First-principles data

r2SCAN meta-GGA run on CdAl4O7 [C2/c], (100) surface finished: ionization potential (IP) = 6.63 eV